{"formula": "gaseous Ru(CO)(CNMe)", "case": "name: carbonyl(methyl isocyanide)ruthenium", "xc": "G0W0@ωB97X-D3(BJ)//ωB97X-D3(BJ)", "remark": "not checked against measurements; a ground state's spin is unsure", "ionisation energy of occupied level 1, counted from the highest, degenerate levels grouped [eV]": 6.4, "ionisation energy of occupied level 2, counted from the highest, degenerate levels grouped [eV]": 7.5, "ionisation energy of occupied level 3, counted from the highest, degenerate levels grouped [eV]": 7.8, "ionisation energy of occupied level 4, counted from the highest, degenerate levels grouped [eV]": 8.6, "ionisation energy of occupied level 5, counted from the highest, degenerate levels grouped [eV]": 12.2, "ionisation energy of occupied level 6, counted from the highest, degenerate levels grouped [eV]": 14.0}
{"formula": "gaseous TaH2", "case": "name: tantalum dihydride", "xc": "G0W0@ωB97X-D3(BJ)//ωB97X-D3(BJ)", "remark": "not checked against measurements; a ground state's spin is unsure", "ionisation energy of occupied level 1, counted from the highest, degenerate levels grouped [eV]": 7.4, "ionisation energy of occupied level 2, counted from the highest, degenerate levels grouped [eV]": 7.6, "ionisation energy of occupied level 3, counted from the highest, degenerate levels grouped [eV]": 8.1, "ionisation energy of occupied level 4, counted from the highest, degenerate levels grouped [eV]": 10.2, "ionisation energy of occupied level 5, counted from the highest, degenerate levels grouped [eV]": 10.5, "ionisation energy of occupied level 6, counted from the highest, degenerate levels grouped [eV]": 11.5}
{"formula": "gaseous LaI2", "case": "name: lanthanum diiodide", "xc": "G0W0@ωB97X-D3(BJ)//ωB97X-D3(BJ)", "remark": "not checked against measurements", "ionisation energy of occupied level 1, counted from the highest, degenerate levels grouped [eV]": 6.0, "ionisation energy of occupied level 2, counted from the highest, degenerate levels grouped [eV]": 9.5, "ionisation energy of occupied level 3, counted from the highest, degenerate levels grouped [eV]": 9.7, "ionisation energy of occupied level 4, counted from the highest, degenerate levels grouped [eV]": 10.0, "ionisation energy of occupied level 5, counted from the highest, degenerate levels grouped [eV]": 10.3, "ionisation energy of occupied level 6, counted from the highest, degenerate levels grouped [eV]": 20.0}
{"formula": "gaseous MoClBr2", "case": "name: dibromochloromolybdenum", "xc": "G0W0@ωB97X-D3(BJ)//ωB97X-D3(BJ)", "remark": "not checked against measurements", "ionisation energy of occupied level 1, counted from the highest, degenerate levels grouped [eV]": 9.1, "ionisation energy of occupied level 2, counted from the highest, degenerate levels grouped [eV]": 9.7, "ionisation energy of occupied level 3, counted from the highest, degenerate levels grouped [eV]": 11.1, "ionisation energy of occupied level 4, counted from the highest, degenerate levels grouped [eV]": 11.4, "ionisation energy of occupied level 5, counted from the highest, degenerate levels grouped [eV]": 11.7, "ionisation energy of occupied level 6, counted from the highest, degenerate levels grouped [eV]": 12.1}
{"formula": "gaseous WO2Me2", "case": "name: dimethyldioxotungsten", "xc": "G0W0@ωB97X-D3(BJ)//ωB97X-D3(BJ)", "remark": "not checked against measurements", "ionisation energy of occupied level 1, counted from the highest, degenerate levels grouped [eV]": 11.0, "ionisation energy of occupied level 2, counted from the highest, degenerate levels grouped [eV]": 11.2, "ionisation energy of occupied level 3, counted from the highest, degenerate levels grouped [eV]": 12.1, "ionisation energy of occupied level 4, counted from the highest, degenerate levels grouped [eV]": 12.5, "ionisation energy of occupied level 5, counted from the highest, degenerate levels grouped [eV]": 12.9, "ionisation energy of occupied level 6, counted from the highest, degenerate levels grouped [eV]": 13.4}
{"formula": "gaseous RuF3", "case": "name: ruthenium trifluoride", "xc": "G0W0@ωB97X-D3(BJ)//ωB97X-D3(BJ)", "remark": "not checked against measurements", "ionisation energy of occupied level 1, counted from the highest, degenerate levels grouped [eV]": 10.9, "ionisation energy of occupied level 2, counted from the highest, degenerate levels grouped [eV]": 11.7, "ionisation energy of occupied level 3, counted from the highest, degenerate levels grouped [eV]": 12.1, "ionisation energy of occupied level 4, counted from the highest, degenerate levels grouped [eV]": 12.3, "ionisation energy of occupied level 5, counted from the highest, degenerate levels grouped [eV]": 12.5, "ionisation energy of occupied level 6, counted from the highest, degenerate levels grouped [eV]": 13.8}
{"formula": "gaseous InF3(py)", "case": "name: trifluoro(pyridine)indium", "xc": "G0W0@ωB97X-D3(BJ)//ωB97X-D3(BJ)", "ionisation energy of occupied level 1, counted from the highest, degenerate levels grouped [eV]": 11.1}
{"formula": "gaseous GeCl2Br", "case": "name: bromodichlorogermyl radical", "xc": "G0W0@ωB97X-D3(BJ)//ωB97X-D3(BJ)", "remark": "not checked against measurements", "ionisation energy of occupied level 1, counted from the highest, degenerate levels grouped [eV]": 9.6, "ionisation energy of occupied level 2, counted from the highest, degenerate levels grouped [eV]": 11.3, "ionisation energy of occupied level 3, counted from the highest, degenerate levels grouped [eV]": 11.5, "ionisation energy of occupied level 4, counted from the highest, degenerate levels grouped [eV]": 12.2, "ionisation energy of occupied level 5, counted from the highest, degenerate levels grouped [eV]": 12.5, "ionisation energy of occupied level 6, counted from the highest, degenerate levels grouped [eV]": 13.0}
{"formula": "gaseous InH3(NMe3)", "case": "name: trihydrido(trimethylamine)indium", "xc": "G0W0@ωB97X-D3(BJ)//ωB97X-D3(BJ)", "ionisation energy of occupied level 1, counted from the highest, degenerate levels grouped [eV]": 9.7}
{"formula": "gaseous Y(NH2)(NMe2)2", "case": "name: amidobis(dimethylamido)yttrium", "xc": "G0W0@ωB97X-D3(BJ)//ωB97X-D3(BJ)", "remark": "not checked against measurements", "ionisation energy of occupied level 1, counted from the highest, degenerate levels grouped [eV]": 7.7, "ionisation energy of occupied level 2, counted from the highest, degenerate levels grouped [eV]": 8.0, "ionisation energy of occupied level 3, counted from the highest, degenerate levels grouped [eV]": 8.8, "ionisation energy of occupied level 4, counted from the highest, degenerate levels grouped [eV]": 10.3, "ionisation energy of occupied level 5, counted from the highest, degenerate levels grouped [eV]": 11.6, "ionisation energy of occupied level 6, counted from the highest, degenerate levels grouped [eV]": 12.7}
{"formula": "gaseous Co(CO)", "case": "name: carbonylcobalt", "xc": "G0W0@ωB97X-D3(BJ)//ωB97X-D3(BJ)", "remark": "not checked against measurements; spin-contaminated", "ionisation energy of occupied level 1, counted from the highest, degenerate levels grouped [eV]": 6.6, "ionisation energy of occupied level 2, counted from the highest, degenerate levels grouped [eV]": 7.9, "ionisation energy of occupied level 3, counted from the highest, degenerate levels grouped [eV]": 7.9, "ionisation energy of occupied level 4, counted from the highest, degenerate levels grouped [eV]": 8.3, "ionisation energy of occupied level 5, counted from the highest, degenerate levels grouped [eV]": 8.9, "ionisation energy of occupied level 6, counted from the highest, degenerate levels grouped [eV]": 9.0}
{"formula": "gaseous Ti(OtBu)", "case": "name: (tert-butoxo)titanium", "xc": "G0W0@ωB97X-D3(BJ)//ωB97X-D3(BJ)", "remark": "not checked against measurements; a ground state's spin is unsure", "ionisation energy of occupied level 1, counted from the highest, degenerate levels grouped [eV]": 6.0, "ionisation energy of occupied level 2, counted from the highest, degenerate levels grouped [eV]": 6.6, "ionisation energy of occupied level 3, counted from the highest, degenerate levels grouped [eV]": 8.1, "ionisation energy of occupied level 4, counted from the highest, degenerate levels grouped [eV]": 10.6, "ionisation energy of occupied level 5, counted from the highest, degenerate levels grouped [eV]": 12.7, "ionisation energy of occupied level 6, counted from the highest, degenerate levels grouped [eV]": 13.2}
{"formula": "gaseous SO", "case": "name: sulfur monoxide", "xc": "G0W0@ωB97X-D3(BJ)//ωB97X-D3(BJ)", "remark": "not checked against measurements", "ionisation energy of occupied level 1, counted from the highest, degenerate levels grouped [eV]": 10.5, "ionisation energy of occupied level 2, counted from the highest, degenerate levels grouped [eV]": 13.9, "ionisation energy of occupied level 3, counted from the highest, degenerate levels grouped [eV]": 14.9, "ionisation energy of occupied level 4, counted from the highest, degenerate levels grouped [eV]": 15.8, "ionisation energy of occupied level 5, counted from the highest, degenerate levels grouped [eV]": 16.1, "ionisation energy of occupied level 6, counted from the highest, degenerate levels grouped [eV]": 20.2}
{"formula": "gaseous SF5Cl", "case": "name: chloropentafluorosulfur", "xc": "G0W0@ωB97X-D3(BJ)//ωB97X-D3(BJ)", "ionisation energy of occupied level 1, counted from the highest, degenerate levels grouped [eV]": 13.0, "ionisation energy of occupied level 2, counted from the highest, degenerate levels grouped [eV]": 14.9, "ionisation energy of occupied level 3, counted from the highest, degenerate levels grouped [eV]": 15.6, "ionisation energy of occupied level 4, counted from the highest, degenerate levels grouped [eV]": 16.2, "ionisation energy of occupied level 5, counted from the highest, degenerate levels grouped [eV]": 16.8, "ionisation energy of occupied level 6, counted from the highest, degenerate levels grouped [eV]": 17.4}
{"formula": "gaseous Al(OMe)3", "case": "name: trimethoxoaluminium", "xc": "G0W0@ωB97X-D3(BJ)//ωB97X-D3(BJ)", "ionisation energy of occupied level 1, counted from the highest, degenerate levels grouped [eV]": 10.7}
{"formula": "gaseous Ti(NH2)2(NMe2)", "case": "name: diamido(dimethylamido)titanium", "xc": "G0W0@ωB97X-D3(BJ)//ωB97X-D3(BJ)", "remark": "not checked against measurements", "ionisation energy of occupied level 1, counted from the highest, degenerate levels grouped [eV]": 6.5, "ionisation energy of occupied level 2, counted from the highest, degenerate levels grouped [eV]": 8.4, "ionisation energy of occupied level 3, counted from the highest, degenerate levels grouped [eV]": 9.4, "ionisation energy of occupied level 4, counted from the highest, degenerate levels grouped [eV]": 11.1, "ionisation energy of occupied level 5, counted from the highest, degenerate levels grouped [eV]": 12.3, "ionisation energy of occupied level 6, counted from the highest, degenerate levels grouped [eV]": 12.8}
{"formula": "gaseous GaH3(AsH3)", "case": "name: (arsine)trihydridogallium", "xc": "G0W0@ωB97X-D3(BJ)//ωB97X-D3(BJ)", "ionisation energy of occupied level 1, counted from the highest, degenerate levels grouped [eV]": 10.5}
{"formula": "gaseous MgF", "case": "name: magnesium monofluoride", "xc": "G0W0@ωB97X-D3(BJ)//ωB97X-D3(BJ)", "remark": "not checked against measurements", "ionisation energy of occupied level 1, counted from the highest, degenerate levels grouped [eV]": 8.0, "ionisation energy of occupied level 2, counted from the highest, degenerate levels grouped [eV]": 12.9, "ionisation energy of occupied level 3, counted from the highest, degenerate levels grouped [eV]": 13.7, "ionisation energy of occupied level 4, counted from the highest, degenerate levels grouped [eV]": 33.7}
{"formula": "gaseous InMe2", "case": "name: dimethylindium", "xc": "G0W0@ωB97X-D3(BJ)//ωB97X-D3(BJ)", "remark": "not checked against measurements", "ionisation energy of occupied level 1, counted from the highest, degenerate levels grouped [eV]": 6.9, "ionisation energy of occupied level 2, counted from the highest, degenerate levels grouped [eV]": 8.9, "ionisation energy of occupied level 3, counted from the highest, degenerate levels grouped [eV]": 9.6, "ionisation energy of occupied level 4, counted from the highest, degenerate levels grouped [eV]": 12.1, "ionisation energy of occupied level 5, counted from the highest, degenerate levels grouped [eV]": 12.8, "ionisation energy of occupied level 6, counted from the highest, degenerate levels grouped [eV]": 13.8}
{"formula": "gaseous RhF(OH)", "case": "name: fluoro(hydroxo)rhodium", "xc": "G0W0@ωB97X-D3(BJ)//ωB97X-D3(BJ)", "remark": "not checked against measurements", "ionisation energy of occupied level 1, counted from the highest, degenerate levels grouped [eV]": 10.1, "ionisation energy of occupied level 2, counted from the highest, degenerate levels grouped [eV]": 10.3, "ionisation energy of occupied level 3, counted from the highest, degenerate levels grouped [eV]": 10.8, "ionisation energy of occupied level 4, counted from the highest, degenerate levels grouped [eV]": 11.3, "ionisation energy of occupied level 5, counted from the highest, degenerate levels grouped [eV]": 11.8, "ionisation energy of occupied level 6, counted from the highest, degenerate levels grouped [eV]": 12.0}
{"formula": "gaseous WOCl4(OMe2)", "case": "name: tetrachloro(dimethyl ether)oxotungsten", "xc": "G0W0@ωB97X-D3(BJ)//ωB97X-D3(BJ)", "remark": "not checked against measurements", "ionisation energy of occupied level 1, counted from the highest, degenerate levels grouped [eV]": 10.7, "ionisation energy of occupied level 2, counted from the highest, degenerate levels grouped [eV]": 11.3, "ionisation energy of occupied level 3, counted from the highest, degenerate levels grouped [eV]": 11.5, "ionisation energy of occupied level 4, counted from the highest, degenerate levels grouped [eV]": 11.5, "ionisation energy of occupied level 5, counted from the highest, degenerate levels grouped [eV]": 11.8, "ionisation energy of occupied level 6, counted from the highest, degenerate levels grouped [eV]": 12.1}
{"formula": "gaseous CHCl", "case": "name: chloromethylene", "xc": "G0W0@ωB97X-D3(BJ)//ωB97X-D3(BJ)", "remark": "a ground state's spin is unsure", "ionisation energy of occupied level 1, counted from the highest, degenerate levels grouped [eV]": 9.8, "ionisation energy of occupied level 2, counted from the highest, degenerate levels grouped [eV]": 13.6, "ionisation energy of occupied level 3, counted from the highest, degenerate levels grouped [eV]": 13.9, "ionisation energy of occupied level 4, counted from the highest, degenerate levels grouped [eV]": 15.9}
{"formula": "gaseous SeEt2", "case": "name: diethylselenium", "xc": "G0W0@ωB97X-D3(BJ)//ωB97X-D3(BJ)", "ionisation energy of occupied level 1, counted from the highest, degenerate levels grouped [eV]": 8.2, "ionisation energy of occupied level 2, counted from the highest, degenerate levels grouped [eV]": 10.5, "ionisation energy of occupied level 3, counted from the highest, degenerate levels grouped [eV]": 11.4, "ionisation energy of occupied level 4, counted from the highest, degenerate levels grouped [eV]": 12.8, "ionisation energy of occupied level 5, counted from the highest, degenerate levels grouped [eV]": 13.1, "ionisation energy of occupied level 6, counted from the highest, degenerate levels grouped [eV]": 13.5}
{"formula": "gaseous Nb(NtBu)", "case": "name: (tert-butylimido)niobium", "xc": "G0W0@ωB97X-D3(BJ)//ωB97X-D3(BJ)", "remark": "not checked against measurements", "ionisation energy of occupied level 1, counted from the highest, degenerate levels grouped [eV]": 6.5, "ionisation energy of occupied level 2, counted from the highest, degenerate levels grouped [eV]": 6.6, "ionisation energy of occupied level 3, counted from the highest, degenerate levels grouped [eV]": 9.0, "ionisation energy of occupied level 4, counted from the highest, degenerate levels grouped [eV]": 11.9, "ionisation energy of occupied level 5, counted from the highest, degenerate levels grouped [eV]": 11.9, "ionisation energy of occupied level 6, counted from the highest, degenerate levels grouped [eV]": 12.8}